Computed values

PBEsol+D3(BJ) gives Cl substituting for S in CuAlSTe (I212121) (1 in 8) (remark: doubtful: it includes the strain energy of another functional's geometry) an energy of substitution of 1.63 eV.

LDA predicts that a neutral F interstitial in CdFe2O4 (I41/amd) (28-atom cell, from the pure elements) (remark: doubtful: it includes the strain energy of another functional's geometry) has an E_form of -1.60 eV.

PET-OMAD-S (machine-learned potential) predicts that GaAl₃Ag₄Mg₄Ba₄ (R3m, No. 160) has a bulk modulus B0 of 33 GPa.

PBEsol predicts that a neutral native indium interstitial in In₅Sr (F4̄3m, No. 216) (supercell of 24 atoms, under indium-rich conditions) (remark: doubtful) has an E_form of 0.21 eV.

rVV10 gives an isolated sheet of NiI₃ (R3̄, No. 148) (1-layer) a vacuum work function of 5.65 eV.

SOGGA predicts that InPdCa₄ (C2/c, No. 15) has a density of states N(E) averaged over approximately EF ± 0.4 eV of 0.683 states/eV per atom.

r2SCAN gives a chlorine substitutional on sulfur (site 3 of 3) in Ca₆S₅ (C2/m, No. 12) (1/15 substitution) a cell parameter a of 6.950 angstrom, a unit cell dimension b of 12.04 angstrom, a unit-cell edge length c of 6.943 angstrom, an average of the 6 shortest interatomic distances from the doping site of 2.932 angstrom and a ΔV_atom/V_atom of -0.271 %.

LDA predicts that the (112̄0) surface plane of CdCaPH (P6₃mc, No. 186) (film thickness 10.5 Å) has a CBM depth below vacuum of 3.26 eV.